V₅Pb (Cmmm)
functional: HSE06
cell volume per atom: 15 A^3/atom

ordered AlAs₀.₂Sb₀.₈ (R3m), P = 1 GPa
functional: r²SCAN
cell volume per atom: 28 A^3/atom

A15 Cr₃Si
functional: RPA@r2SCAN
enthalpy of formation: -0.3 eV atom⁻¹
experiment: formation enthalpy = -30 kcal/mol (298 K)

L10 NiFe (P4/mmm), -3% uniaxial strain along [100]
functional: optPBE-vdW
lowest ω_opt(Γ) (< 0 if imaginary): 192.6 cm^-1

Mn₃WB₈ (Fmmm)
functional: r²SCAN
density ρ: 7.136 g/cc
average nearest-neighbor distance: 1.937 Å
a: 6.036 Å
cell length b: 6.465 Å
lattice parameter c: 10.38 Å
mean bond length at the Mn site for 12-fold coordination: 2.371 Å

WIr₅ (Cmmm)
functional: HSE06
elastic Debye temperature θ_D: 450.3 K

PtPbBiO6 (P312), +2.4% biaxial strain in the (0001) plane
functional: HSE06
remark: without LO-TO splitting
top zone-centre optical mode: 571 cm^-1

MnFeAl₂ (P4/mmm)
functional: r²SCAN
cell volume per atom: 12 A^3/atom

ordered Si₀.₅Ge₀.₅ (P6₃mc), +0.5% biaxial strain parallel to (10-10)
functional: GFN1-xTB (tight binding)
lowest ω_opt(Γ) (< 0 if imaginary): 53.52 cm^-1

Mg₄HgS₂Se₃ (R3m)
functional: DD-r2SCANH
calculated E_gap: 2.3 eV

AuGaSe₂O₈ (C2/m)
functional: r2SCAN+D4
remark: doubtful
reciprocal of the direction-averaged inverse hole effective mass: 4.174 m_e

Pt₄ZnGa₃Ge₄ (P-43m)
functional: LDA
density of states N(E) averaged over approximately E_F ± 0.4 eV: 0.318 states/eV per atom